Computed values

The reaction H(surface) + HCl(g) → Cl(surface) + H2(g) on 4H-SiC(0001):H (1 ML H on the top Si layer) after substitution of 12.2 H nm⁻² by Cl (surface area of 0.98 nm² per cell) was studied in rev-vdW-DF2//r2SCAN+rVV10 (remark: r2SCAN+rVV10 missed its lab check on metals; a rebuilt layer, which a real surface needn't reach; on the hexagonally stacked one of this polytype's two terraces), where its average ΔE of reaction over the coverage range from zero to the present coverage equals -0.47 eV and its mean ΔE_rxn from 9.2 nm⁻² up to this coverage equals 0.09 eV.
The reaction HF(g) → F(surface) + 1/2 H2(g) on Ru(10-10) + 2.2 F/nm² (adsorbed on the bare surface) (surface area of 0.92 nm² per cell) was studied in rev-vdW-DF2//r2SCAN+rVV10 (remark: r2SCAN+rVV10 missed its lab check; not fully relaxed; r2SCAN+rVV10's magnetism here may be an artefact), where its average ΔE of reaction over the coverage range from zero to the present coverage equals -0.65 eV.